Within r2SCAN, Pd3RhTe6 [R3] is found to have an electronic density of states N(EF) with SO coupling of 0.55 per eV per atom.

tetragonal Heusler Rh2FeSb was studied in r2SCAN, where its electronic density of states N(EF) with SO coupling equals 0.48 per eV per atom.

intermetallic Nb2Pd6Pt [C2/m] was studied in r2SCAN, where its electronic density of states N(EF) with SO coupling equals 0.54 per eV per atom.

Within r2SCAN, Mn3NiPt4 [I4/mmm] is found to have an electronic density of states N(EF) with SO coupling of 0.44 per eV per atom and a cohesive energy per atom with spin-orbit coupling (SOC) of 4.95 eV atom⁻¹.